Simulation summary

r2SCAN run on tetragonal ScTiCu₄Al₂ [I4₁/amd, tetragonal] finished: reflectivity at 450 nm = 39 %, reflectivity at 550 nm = 42 %, reflectivity at 633 nm = 48 %, reflectivity at 650 nm = 50 %